Calculated properties

monoclinic TiMnO4 (titanium manganese oxide) (P21/c, monoclinic); BEEF-vdW; total magnetic moment per atom 0.00 μB per atom